DFT results

In2TeO6 (P321, #150) by Boltzmann equation in r²SCAN => share of the lattice thermal conductivity that is tunnelling between modes at 300 K by the Boltzmann equation in r2SCAN 4.70 %, ratio of the best direction's lattice thermal conductivity to the worst's at 300 K by the Boltzmann equation in r2SCAN 1.04, lattice thermal conductivity in its worst direction at 300 K by the Boltzmann equation in r2SCAN 8.20 W/(m K), mean width of the phonons, as a share of their frequency, at 300 K by the Boltzmann equation in r2SCAN 1.16 %, mean lattice thermal conductivity in r2SCAN at 300 K 8.3 W/(m K)
Sc6O5N (C2/m, #12) by DFT (r2SCAN) => spread of the superconducting gap over the Fermi surface in r2SCAN 57 %, coherence length without defects in r2SCAN 167 nm, London penetration depth without defects 46 nm, product of λ and the phonons' mean square energy in r2SCAN 752 meV², logarithmic mean energy of the phonons that couple in r2SCAN 34.0 meV